First-principles data

bilayer of GaSe-type Ga2SeTe (Te-Ga-Ga-Se from the bottom) on SnSe2 with its upper layer shifted 5/6 of the cell's long diagonal from AbC CbbC stacking, sites lettered bottom to top, anions in capitals, strained to a common lattice, AbC AccA at 1/3; r2SCAN+rVV10 (remark: not checked against measurements; rough, as the gap is nearly or fully closed); energy relative to AbC AccA stacking: 57.75 meV per unit cell; interlayer spacing between the facing atomic planes: 3.779 Å; electrostatic potential step (vacuum above minus below): -121.9 mV
antiparallel bilayer of GaSe-type AlS on HfS2 in AbC CbbC stacking, bottom-up stacking notation, uppercase anions, strained into a commensurate 1×1 cell; DFT (LDA) (remark: not checked against measurements); energy relative to AbC AccA stacking: 57.58 meV per unit cell; interlayer spacing between the facing atomic planes: 3.514 Å; electrostatic potential step (vacuum above minus below): 200.2 mV